| Compound | System | Theory | Remark | log10 of the uptake rate ratio of Ru(0001) to Si3N4 at 150 °C | log10 of the uptake rate ratio of Ru(0001) to Si3N4 at 250 °C | log10 of the uptake rate ratio of Ru(0001) to Si3N4 at 350 °C |
|---|---|---|---|---|---|---|
| bare Ru(0001) versus amorphous Si3N4 with 4.3 NH2 and 4.3 NH per nm² | initial uptake of tetrakis(dimethylamido)titanium after the inhibitor acetylacetone (enol) (100 Pa; a layer with a one-molecule gap in each cell wherever it stays), precursor at 10 Pa | transition-state theory on optB88-vdW//r2SCAN+rVV10 (no better than guessing on published processes) | r2SCAN+rVV10 missed its lab check on sticking probabilities; first steps on ideal surfaces, not a film's selectivity; one patch of a glass that a learned potential made; the slab has a lower form; this approach missed its lab check on selectivity; uptake on Ru(0001) may be too high | 30.2 | 25.9 | 21.9 |